Computed values

solid Sn(C5H8NS2)(Me)2Cl (C5H8NS2 has SMILES S=C([S-])N1CCCC1), molecular solid crystallizing in P$\bar{1}$, primitive cell containing 2 formula units / rev-vdW-DF2 / shortest non-bonded Sn...Cl distance between molecules: 3.84 Å